According to DFT (r2SCAN), N substituting for O (site 2 of 2) in Y3VO6 (space group R-3) (1 in 24) has a substitution energy of 3.42 eV.

According to DFT-PBEsol, Si substituting for P (site 2 of 2) in Hg2Ge2P3As (space group C2) (1 in 12) has a substitution energy of 0.82 eV.

According to vdW-DF-C09, a Ta substitutional on vanadium in 2H-VS2 (1-in-8 replacement) (remark: doubtful: it includes the strain energy of another functional's geometry) has a substitution energy of -0.38 eV.

At the DFT-PBEsol level, a Hf substitutional on Sc (next to 6 Cl) in Sc7BCl12 (space group No. 148) (1-in-14 replacement) shows a substitution energy of 1.90 eV.

At the DFT (r2SCAN) level, V substituting for Mo in Mo3Al2C (space group P4132) (1 in 12) shows a substitution energy of -0.74 eV.

According to DFT-PBEsol, a Hg substitutional on In (site 1 of 3) in La2RhIn8 (space group No. 65) (1-in-24 replacement) has a substitution energy of 0.05 eV.

According to DFT (r2SCAN), a Ga substitutional on Au in Sr3Au2 (space group No. 148) (1-in-12 replacement) has a substitution energy of 1.06 eV.

According to hybrid DFT (HSE06), a Pb substitutional on Sn in Ag2FeSnSe4 (space group No. 31) (1-in-4 replacement) has a substitution energy of 0.83 eV.

At the rev-vdW-DF2 level, In substituting for Mg in MgTaPd6 (space group P4/mmm) (1 in 4) (remark: doubtful: it includes the strain energy of another functional's geometry) shows a substitution energy of -0.10 eV.

According to DFT (r2SCAN), a W substitutional on Ge in chalcopyrite-type ZnGeP2 (1-in-10 replacement) has a substitution energy of 1.85 eV.

According to PET-MAD-S 1.6 (machine-learned potential), Ge substituting for C in Si5C (space group P-4m2) (1 in 8) has a substitution energy of -0.27 eV.

At the DFT (r2SCAN) level, Pb substituting for Tl in RbTlI2 (space group R3m) (1 in 7) shows a substitution energy of 1.75 eV.

At the DFT-PBEsol level, a P substitutional on As in Pd3As (space group No. 1) (1-in-8 replacement) shows a substitution energy of -0.51 eV.

At the DFT (LDA) level, P substituting for O (site 3 of 4) in CaZrTi2O7 (space group C2) (1 in 21) (remark: doubtful: it includes the strain energy of another functional's geometry) shows a substitution energy of 6.52 eV.

At the MACE-MPA-0+D3(BJ) (machine-learned potential) level, a P substitutional on O (6-fold site) in Ca2Ga2O5 (space group No. 46) (1-in-20 replacement) shows a substitution energy of 6.48 eV.

At the r2SCAN+D3(BJ) level, an O substitutional on C in rock-salt ThC (1-in-16 replacement) (remark: doubtful) shows a substitution energy of -6.02 eV.

At the SOGGA level, a Ga substitutional on In in InAl2C (space group No. 194) (1-in-8 replacement) (remark: doubtful: it includes the strain energy of another functional's geometry) shows a substitution energy of -0.13 eV.

According to DFT (r2SCAN), a B substitutional on As in Cu3AsS4 (space group No. 31) (1-in-4 replacement) has a substitution energy of -0.73 eV.

According to DFT-PBEsol, a Si substitutional on Ga (site 1 of 2) in MnRu4FeGa2 (space group No. 123) (1-in-8 replacement) has a substitution energy of -1.08 eV.

According to DFT-PBEsol, a Zn substitutional on Ga (site 3 of 3) in YCu6Ga6 (space group No. 12) (1-in-12 replacement) has a substitution energy of 0.18 eV.

At the BEEF-vdW level, a Sb substitutional on Al (site 2 of 2) in SrAl4O7 (space group No. 15) (1-in-16 replacement) (remark: doubtful: it includes the strain energy of another functional's geometry) shows a substitution energy of 5.61 eV.

According to rev-vdW-DF2, Sn substituting for Ga in Zr4ZnGa (space group I422) (1 in 4) (remark: doubtful: it includes the strain energy of another functional's geometry) has a substitution energy of 0.44 eV.

According to DFT-PBEsol, a Ge substitutional on In in LiCuIn2Se4 (space group No. 121) (1-in-8 replacement) has a substitution energy of 1.22 eV.

At the hybrid DFT (HSE06) level, a Cd substitutional on Sn (site 1 of 3) in CaNb6Sn6 (space group No. 191) (1-in-12 replacement) shows a substitution energy of 1.65 eV.

At the MACE-MPA-0 (machine-learned potential) level, an In substitutional on Cr (site 2 of 2) in TiCrN2 (space group No. 164) (1-in-12 replacement) (remark: not the ground state) shows a substitution energy of 2.00 eV.

According to mBEEF, Cu substituting for Pt (12-fold site) in CaPt7Bi2P2 (space group I4/mmm) (1 in 14) (remark: doubtful: it includes the strain energy of another functional's geometry) has a substitution energy of 0.68 eV.

According to r2SCAN+D3(BJ), a S substitutional on Br in a sheet of Sr2SeBr2 (1-in-14 replacement) has a substitution energy of 2.80 eV.

At the r2SCAN+SOC level, a Cl substitutional on C (next to 4 Hf, 1 Nb and 1 Ta) in Hf2TaNbC4 (space group No. 139) (1-in-16 replacement) shows a substitution energy of 2.12 eV.

At the DFT (LDA) level, Bi substituting for In in chalcopyrite CuInS2 (space group I-42d) (1 in 8) (remark: doubtful: it includes the strain energy of another functional's geometry) shows a substitution energy of 1.76 eV.

At the MS1 level, a Te substitutional on S (site 4 of 4) in TaPt3S4Se4 (space group No. 156) (1-in-12 replacement) (remark: doubtful: it includes the strain energy of another functional's geometry) shows a substitution energy of 0.91 eV.

According to r2SCAN+rVV10, Br substituting for Te in Sc7Te (space group Cmcm) (1 in 4) has a substitution energy of 0.49 eV.

At the DFT-PBEsol level, a Mo substitutional on Nb in NbS (space group No. 164) (1-in-18 replacement) shows a substitution energy of 1.24 eV.